Computed values

La2RhAu (space group R-3m) was studied in r²SCAN, where its volume equals 27.7 Å³ per atom.
Within r²SCAN+rVV10, AgCl9Mg2Rb3 (space group P-3m1) is found to have a volume of 25.3 Å³ per atom.
Within r²SCAN+U, CaCo(PO4)2 (space group C2/m) is found to have a volume of 12.0 Å³ per atom.
AgCa2La (space group P4mm) was studied in r²SCAN, where its volume equals 34.2 Å³ per atom.
Within r²SCAN, CuH5K2Mg (space group Cmc2_1) is found to have a volume of 14.5 Å³ per atom.
Al2Au4CuSr (space group R-3m) was studied in r²SCAN, where its volume equals 19.4 Å³ per atom.
Ga2Ge4Sr3 (space group C2/m) was studied in r²SCAN, where its volume equals 24.6 Å³ per atom.
FeGa3Ge2Zr3 (space group P-62m) was studied in r²SCAN, where its volume equals 16.9 Å³ per atom.
C16H14Br2N2O2 (space group P2_1/c) was studied in r²SCAN+rVV10, where its volume equals 10.3 Å³ per atom.
O3RhYb (space group Cmcm) was studied in r²SCAN, where its volume equals 10.9 Å³ per atom.
Within r²SCAN, HfIn4Rh5 (space group P4/mmm) is found to have a volume of 16.6 Å³ per atom.
Within r²SCAN, La3Sc7Pt4 (space group C2/m) is found to have a volume of 23.5 Å³ per atom.
Within r²SCAN+rVV10, F2GeO (space group Pnna) is found to have a volume of 14.2 Å³ per atom.
K8HI4Cl3 (space group R-3m) was studied in r²SCAN+rVV10, where its volume equals 35.6 Å³ per atom.
Bi2Li3Y (space group P-3m1) was studied in r²SCAN, where its volume equals 22.7 Å³ per atom.
Within r²SCAN, AuBa6Ga2N (space group P2_1/c) is found to have a volume of 38.1 Å³ per atom.
Within r²SCAN+U, CoLi2O4Rb2 (space group P-1) is found to have a volume of 14.9 Å³ per atom.
Within r²SCAN, MnFeAl2 (space group I4/mmm) is found to have a volume of 13.4 Å³ per atom.
Within r²SCAN, Ag4La3Pd2 (space group C2/m) is found to have a volume of 23.9 Å³ per atom.
Within r²SCAN, Ag5Ba6Pd (space group Cmmm) is found to have a volume of 32.9 Å³ per atom.
Within r²SCAN, AlGaSrZn2 (space group Imm2) is found to have a volume of 20.2 Å³ per atom.
Al2Ca2MgO12Si3 (space group P-1) was studied in r²SCAN, where its volume equals 10.7 Å³ per atom.
Ga2GeLa8 (space group C2/m) was studied in r²SCAN, where its volume equals 30.8 Å³ per atom.
Bi3Se2S2Cl (space group C2/m) was studied in r²SCAN+rVV10, where its volume equals 25.9 Å³ per atom.
Cu3Ni (space group I4/mmm) was studied in r²SCAN, where its volume equals 11.1 Å³ per atom.
Within r²SCAN+U, O12P4W (space group C2/m) is found to have a volume of 16.8 Å³ per atom.
Cd2GeSe4 (space group I-4) was studied in r²SCAN+rVV10, where its volume equals 26.4 Å³ per atom.
Within r²SCAN, In5Th3 (space group Cmcm) is found to have a volume of 27.8 Å³ per atom.
YFeGa3 (space group Pm-3m) was studied in r²SCAN, where its volume equals 17.2 Å³ per atom.
CaRhSi (space group P2_1/c) was studied in r²SCAN, where its volume equals 19.1 Å³ per atom.
Within r²SCAN, NpO5Pb2 (space group Immm) is found to have a volume of 16.4 Å³ per atom.
Within r²SCAN, Y2CoIn (space group P4/mmm) is found to have a volume of 23.2 Å³ per atom.